Task: estimate the transition-state theory on ωB97M-V//r2SCAN+rVV10 result for tetrakis(dimethylamido)hafnium adsorbed on a full inhibitor layer of pivalic acid (bound by tBuCOOH + NH2* → C5H9O2* + NH3; 3.4 per nm²), less one molecule per cell, on a-Si3N4 with 4.3 NH2/nm² and 4.3 NH/nm² (A = 1.16 nm², P = 10 Pa) (remark: not checked against measurements; one patch of a glass that a learned potential made; the slab has a lower form; with estimated vibrations).
Answer: log10 of the equilibrium fractional coverage by the intact molecule, ignoring reactions (250 °C) -8.0

Task: estimate the scalar-relativistic r2SCAN result for an isolated W⁰–Pt⁰ atom pair (classical trajectories on the repulsive branch of the lowest potential curve found, Pt impinging on stationary W, laboratory impact energy) (remark: not checked against measurements).
Answer: nuclear stopping cross section (at 206 eV) 540 eV Å², nuclear stopping cross section (at 618 eV) 1110 eV Å², nuclear stopping cross section (at 2061 eV) 2260 eV Å² and nuclear stopping cross section (at 6183 eV) 4010 eV Å²

Task: estimate the ωB97X-D3(BJ) result for the product complex of the gas-phase protolysis Ir(Me-amd)(CO)2 + N2H4 → Ir(NH2NH)(CO)2 + HMe-amd (singlet; HMe-amd: N,N'-dimethylacetamidine, Me-amd: N,N'-dimethylacetamidinate).
Answer: entropy at 298 K and 1 bar relative to the separated reactants -182.6 J/(mol K) and total Hirshfeld charge on the first reactant's atoms 0.10 e

Q: What does r2SCAN meta-GGA give for a Si dangling bond (backed by two Si and one Ge, a model of the Pb1 centre) near the interface of SiO2/Si0.75Ge0.25(001) interface with the Si0.75Ge0.25 strained to Si (1.0 Å into the Si0.75Ge0.25 from interface 1, total charge 0, reaction: Si• + HF → Si-F + H) (remark: one path at one site in one model; a route with other bond changes is lower; an end point may not be fully relaxed; more than one step, with one saddle converged; the path dips below its start; only H's modes are counted; not checked against measurements)?
A: The zero-point correction to the forward barrier (with hydrogen) is -0.251 eV, the zero-point correction to the forward barrier (with deuterium) is -0.177 eV, the zero-point correction to the reverse barrier (with hydrogen) is 0.021 eV, the zero-point correction to the reverse barrier (with deuterium) is 0.015 eV, the zero-point correction to the reaction energy (with hydrogen) is -0.271 eV and the zero-point correction to the reaction energy (with deuterium) is -0.192 eV.

Task: estimate the one-shot HSE06 on r2SCAN+rVV10 orbitals and geometries result for a free-standing (111) film of 8 cation layers cut from polar orthorhombic (Pca21) Hf0.5Zr0.5O2 (polar axis c, Hf and Zr in alternate planes, with 1 × (OH⁻ added on the positive face and H⁺ added on the negative face) per 45 Å² cell) (remark: not checked against measurements; sensitive to the arrangement of H; the k-mesh can miss a band edge).
Answer: ionisation energy (polarization's positive face) 7.35 eV, ionisation energy (polarization's negative face) 6.55 eV, electron affinity (polarization's positive face) 2.20 eV, electron affinity (polarization's negative face) 1.41 eV and theoretical band gap (counting any surface states) 5.14 eV

Task: estimate the r2SCAN meta-GGA result for an O atom (bonded to 3 In and 1 Zn; 2.82 Å from the defect) at an O vacancy (charge 0; the missing O was bonded to 3 In and 1 Zn; nearest metals In at 1.8 Å, Zn at 1.8 Å, In at 2.2 Å, In at 2.9 Å and Zn at 3.7 Å) in amorphous In-Ga-Zn-O (In:Ga:Zn = 1:1:2) (remark: such values missed their lab check; a learned potential made the glass).
Answer: quadrupole coupling C_Q of ¹⁷O 3.68 MHz and field-gradient asymmetry η 0.58

Task: estimate the r2SCAN meta-GGA result for a Zn atom (with a share of the trapped electrons; neighbours O at 2.01, 2.05 and 2.14 Å; nearest metal Ga at 2.42 Å; 3.24 Å from the defect) at interstitial H (charge -1; as a hydroxyl; nearest metals Zn at 2.4 Å, Zn at 2.6 Å, In at 2.8 Å, Zn at 3.2 Å and In at 3.3 Å) in underdense amorphous InGaZnO4 of density 5.53 g/cm³ (remark: such values missed their lab check; a learned potential made the glass; metals trap two of the electrons, and in HSE06 such forms are almost never as stable as charge +1; the sign means little, as η is near 1).
Answer: quadrupole coupling C_Q of ⁶⁷Zn -26.7 MHz and field-gradient asymmetry η 0.92

Q: What does HSE06 hybrid DFT give for Ru in an interstitial position in sinoite (disilicon dinitride oxide) (μi = μi(pure element) for every species) (remark: a lower state may be missing; a hybrid suits this metal reservoir poorly; not checked against measurements)?
A: The formation energy with Fermi level at valence band top (charge -2) is 13.53 eV and the formation energy with Fermi level at valence band top (charge -3) is 20.03 eV.

Q: What does ωB97M-V/C-PCM//B3LYP-D4 give for the aqueous cleavage of the Ge-H bond of GeH(GeH3)2-H (a cluster model of germanium) by two HF (3 further explicit waters, etchant at 1 mol/L, its parts already together, direct path with no adduct) (remark: this method missed its lab check)?
A: The Gibbs energy of the reactant complex relative to the separated reactants (25 °C) is 53.3 kJ/mol, the Gibbs energy of the transition state relative to the separated reactants (Ge-F forms, Ge-H breaks and 4 H transfers, 25 °C) is 153.7 kJ/mol and the Gibbs energy of the product complex relative to the separated reactants (25 °C) is 35.1 kJ/mol.

Q: What does HSE06 on r2SCAN geometries give for the γ-line for a rigid shift of 1/2[1-10] on the (111) plane of lead sulphide [Fm-3m, No. 225] (remark: not checked against measurements; the crystal is soft or unstable, so it depends on the cell's height)?
A: The unstable stacking fault energy (also relaxed sideways) is 320 mJ/m².

Q: What does r2SCAN+rVV10 give for a shorted capacitor of wurtzite Al0.67Sc0.33N (0001) between Al(111) electrodes (10 cation planes thick, ordered alloy with zigzag chains of the rarer cation, fcc Al strained to fit the film, abrupt single-domain model, planes counted from the interface that the polarization points away from) (remark: not checked against measurements; an electrode reconstructed)?
A: The density of states at the Fermi level in cation plane 7 is 0.00020 per eV per cation, the density of states at the Fermi level in cation plane 8 is 0.0012 per eV per cation, the density of states at the Fermi level in cation plane 9 is 0.0086 per eV per cation and the density of states at the Fermi level in cation plane 10 is 0.069 per eV per cation.

Task: estimate the r2SCAN with a full core hole result for an O atom (of a hydroxyl; neighbours In at 2.29 Å (which has 6 O), In at 2.34 Å (6 O), In at 2.43 Å (6 O); H at 0.974 Å; 0.97 Å from the defect) at interstitial H (charge +1; as a hydroxyl; nearest metals In at 2.6 Å, In at 2.7 Å, In at 2.7 Å, Ga at 2.9 Å and In at 3.0 Å) in amorphous In-Ga-Zn oxide (In:Ga:Zn = 10:1:1) (1 eV broadening, energy scale calibrated to ZnO's measured peak) (remark: not checked against measurements; a learned potential made the glass).
Answer: peak cross-section of the O K-edge absorption (the only peak) 1.84 Mb

Q: What does CCSD(T)//ωB97X-D3(BJ) give for dissociative electron attachment to gas-phase AlCl2(OH) yielding Cl⁻ and AlCl(OH) (remark: not checked against measurements)?
A: The thermochemical threshold energy at 0 K is 1.51 eV.

Task: estimate the HSE06 on r2SCAN geometries result for an O atom (bonded to 2 Ga and 1 Zn at 1.85 to 2.01 Å) in amorphous Ga-Zn oxide (Ga:Zn = 5:1) (defect-free, quenched sample 2) (remark: such values missed their lab check; a learned potential made the glass).
Answer: quadrupole coupling C_Q of ¹⁷O 5.59 MHz

Task: estimate the r2SCAN+rVV10 result for bixbyite In2O3(111) with 3.4 bridging OH nm⁻², after Br substitution of 0.6 OH nm⁻² (1.78 nm² supercell).
Answer: mean Bader charge before the modification (surface In bonded to 1 Br of the added atoms) 1.97 e, mean Bader charge after the modification (surface In bonded to 1 Br of the added atoms) 1.91 e, mean length of the intact back bonds to O before the modification (surface In bonded to 1 Br of the added atoms) 2.204 Å and mean length of the intact back bonds to O after the modification (surface In bonded to 1 Br of the added atoms) 2.187 Å

Task: estimate the HSE06-D3//r2SCAN+rVV10 result for B2H6 adsorbed on hydroxylated hexagonal La2O3(0001) with 10.0 OH per nm² (associative (non-dissociative) adsorption at 0.83 nm⁻²) (remark: not checked against measurements; one of several forms of this termination; the surface is metastable, as it has a lower form; at best metastable, as a reacted form is lower in r2SCAN+rVV10).
Answer: adsorption energy (negative if bound) -0.44 eV

Q: What does TASK on r2SCAN geometries give for germanium (space group Fd-3m) with a substitutional boron concentration of 1.4×10²¹ atoms/cm³ (3.12 at.%) (neutral dopants on a regular lattice, r2SCAN cell of the dopant-free crystal, SOC off, L valley used for the CBM) (remark: not checked against measurements)?
A: The shift of the valence band edge on doping (aligned at the host's cores) is 0.108 eV, the spectral weight kept by the valence band edge is 98 %, the share of the valence band edge on B is 2.6 %, the shift of the conduction band edge on doping (aligned at the host's cores) is 0.029 eV, the spectral weight kept by the conduction band edge is 96 % and the share of the conduction band edge on B is 2.2 %.

Q: What does CCSD(T)//PBE0-D3(BJ) give for the gas-phase reaction YH3 + NH3 → YH2(NH2) + H2 (remark: not checked against measurements; the reactants first form a complex; the barrier from the reactants' complex may be much higher)?
A: The activation enthalpy at 298 K (one step, from separated reactants) is -76.1 kJ/mol.

Q: What does RPBE//rev-vdW-DF2 give for the decomposition of surface-bound CH3C(O)O to surface-bound CH2C(O)O and hydrogen adatom on Cu(111) (remark: not checked against measurements)?
A: The reaction energy (each species adsorbed separately) is 1.67 eV.

Task: estimate the transition-state theory on optB88-vdW//r2SCAN+rVV10 result for the reaction Ru(dmbd)(CO)3 → Ru(dmbd)(CO)2* + CO* (Ru(dmbd)(CO)3 = tricarbonyl(2,3-dimethylbutadiene)ruthenium) on Ru(0001), with a quarter layer of O in hcp hollows (2×2) (1.01 nm² cell, gas at 10 Pa) (remark: r2SCAN+rVV10 missed its lab check on sticking probabilities).
Answer: Arrhenius activation energy of the reaction from the adsorbed state (250 °C) 0.28 eV, log10 of the rate constant of the reaction from the adsorbed state in s⁻¹ (250 °C) 10.4, log10 of the reverse rate constant in s⁻¹ (250 °C) 7.4 and log10 of the forward rate per site in s⁻¹, ignoring the reverse reaction (250 °C) 4.1

Task: estimate the HSE06 hybrid DFT result for H in an interstitial position in monoclinic zirconium oxide [P2_1/c, No. 14] (μi = μi(pure element) for every species) (remark: a lower state may be missing; not checked against measurements).
Answer: formation energy with Fermi level in mid gap -0.16 eV, most stable charge with Fermi level in mid gap 1 e, formation energy with Fermi level at valence band top (charge +1) -2.79 eV and formation energy with Fermi level at valence band top (charge -1) 5.30 eV

Q: What does B2GP-PLYP-D3(BJ)//ωB97X-D3(BJ) give for the gas-phase ion-pair formation e⁻ + Ru(MeCp)(NH2) → Ru(NH2)⁺ + MeCp⁻ + e⁻ (remark: not checked against measurements)?
A: The thermochemical threshold energy at 0 K is 10.43 eV.

Task: estimate the HSE06 on r2SCAN geometries result for R3m InGaZnO4 with 11.1% of the In atoms replaced by Tl (1.4×10²¹ cm⁻³) (periodically doped crystal, Ga and Zn segregated by layer, neutral dopants, cell held at the pristine r2SCAN size and shape, no spin-orbit interaction) (remark: not checked against measurements).
Answer: number of free carriers per dopant in the host's bands 0.00, theoretical band gap of the undoped host 2.995 eV and theoretical gap between the doped cell's filled and empty bands (at the sampled k-points) 2.854 eV

Q: What does DD-r2SCAN give for Sr on Hf's site in monoclinic HfO2 [P21/c] (net spin 1 μB at charge -1 and 0 μB at charge -2) (remark: one charge is never the lowest (negative U); from an extrapolated curve; such barriers missed their lab check, and real ones can be far lower)?
A: The Marcus capture barrier (electron capture at charge -1) is 1.98 eV.